r2SCAN-L gives a neutral Ir vacancy in Cr2Ir (Fd-3m) (24-atom cell, Ir-rich) (remark: doubtful: it includes the strain energy of another functional's geometry) a ΔEf of 3.58 eV.
PBEsol+D3(BJ) gives a neutral In vacancy (site 2 of 5) in In5N2P3 (Cm) (30-atom cell, from the pure elements) (remark: doubtful: it includes the strain energy of another functional's geometry) a ΔEf of 2.68 eV.
DFT-PBEsol gives a neutral vacancy on the Al sublattice (next to 6 Al, 6 Cu and 2 Ni) in NiCu₅Al₆ (Cmmm) (36-atom cell, from the pure elements) a ΔEf of 0.88 eV.
PET-MAD-S 1.6 (machine-learned potential) predicts that a neutral vacancy on the Ta sublattice (site 3 of 3) in Ta₅Cr (Cmmm) (24-atom cell, Ta-rich) has a ΔEf of 2.66 eV.
DFT-r2SCAN predicts that a neutral H interstitial defect in VNi₁₄Ga (P4/mmm) (32-atom cell, from the pure elements) (remark: doubtful) has a ΔEf of 0.02 eV.
DFT-r2SCAN predicts that a neutral vacancy on the S sublattice in CsScS₂ (R3̄m) (28-atom cell, from the pure elements) has a ΔEf of 4.67 eV.
N12 gives a neutral H interstitial defect in TaNb₂P₃ (Cm) (48-atom cell, from the pure elements) (remark: doubtful: it includes the strain energy of another functional's geometry) a ΔEf of -0.08 eV.
DFT-PBEsol predicts that a neutral Sc-on-Pt antisite defect in ScPt₂Zn (I4/mmm) (32-atom cell, from the pure elements) has a ΔEf of 1.56 eV.
r2SCAN+rVV10 predicts that a neutral vacancy on the Ni sublattice (11-fold site) in Pd₃Ni₃Ag₂Sn₄ (P2/m) (24-atom cell, from the pure elements) (remark: doubtful: it includes the strain energy of another functional's geometry) has a ΔEf of 0.07 eV.
DFT-PBEsol predicts that a neutral Ni vacancy (next to 6 Ni and 6 Rh) in Rh3Ni5 (I-4m2) (32-atom cell, Rh-rich) has a ΔEf of 1.76 eV.
r2SCAN+SOC gives a neutral vacancy on the La sublattice (site 3 of 3) in La₇Ir₃ (P6₃mc) (40-atom cell, La-rich) (remark: doubtful: it includes the strain energy of another functional's geometry) a ΔEf of 1.99 eV.
MACE-MPA-0 (machine-learned potential) gives a neutral Ni-on-Co antisite (next to 5 Si and 3 Ti) in TiCo2NiSi5 (P3m1) (36-atom cell, from the pure elements) a ΔEf of 0.06 eV.
DFT-HSE06 predicts that a neutral Te-on-Re antisite defect in HfRe₃S₄Te₄ (R3m) (24-atom cell, from the pure elements) (remark: doubtful: it includes the strain energy of another functional's geometry) has a ΔEf of 3.84 eV.
DFT-PBEsol predicts that a neutral vacancy on the Si sublattice in YRh₄Si₂ (P4₂/mnm) (28-atom cell, from the pure elements) has a ΔEf of 3.80 eV.
DFT-HSE06 predicts that a neutral Sb-on-Lu antisite defect in LuSb₂O₄Cl (P4/mmm) (32-atom cell, from the pure elements) (remark: doubtful: it includes the strain energy of another functional's geometry) has a ΔEf of 7.89 eV.
optB88-vdW predicts that a neutral H interstitial defect in V₁₅Pt (Pm3̄m) (32-atom cell, V-rich) (remark: doubtful: it includes the strain energy of another functional's geometry) has a ΔEf of -0.19 eV.
DFT-r2SCAN predicts that a neutral vacancy on the Ga sublattice (site 3 of 3) in Ga₃Al₃N₅P (Cm) (36-atom cell, from the pure elements) has a ΔEf of 6.15 eV.
r2SCAN+D3(BJ) predicts that a neutral vacancy on the Se sublattice (site 2 of 5) in HfPt₃Se₅Te₃ (P3m1) (36-atom cell, from the pure elements) has a ΔEf of 2.07 eV.
PET-OMat-S (machine-learned potential) gives a neutral C interstitial defect in Ti₃IrCo₂ (P4/mmm) (24-atom cell, from the pure elements) a ΔEf of -0.65 eV.
PET-OMAD-S (machine-learned potential) predicts that a neutral vacancy on the Pb sublattice (site 4 of 6) in Pb₃S₂Se (Cm) (36-atom cell, from the pure elements) (remark: doubtful) has a ΔEf of 1.31 eV.
MACE-MPA-0 (machine-learned potential) predicts that a neutral Ir interstitial in Ir₂HgO₆ (P3̄1m) (27-atom cell, from the pure elements) has a ΔEf of 0.17 eV.
TM gives a neutral S-on-Nb antisite defect (13-fold site) in Nb₅S₂ (P1̄) (28-atom cell, Nb-rich) (remark: doubtful: it includes the strain energy of another functional's geometry) a ΔEf of 2.44 eV.
PET-OMAD-S (machine-learned potential) gives a neutral Zn-on-Mg antisite defect in MgAu₂ZnAl (P3m1) (30-atom cell, from the pure elements) a ΔEf of 0.62 eV.
DFT-HSE06 predicts that a neutral Si vacancy (next to 3 Ti and 3 W) in WTi2C2Si (P3m1) (48-atom cell, from the pure elements) (remark: doubtful: it includes the strain energy of another functional's geometry) has a ΔEf of 1.63 eV.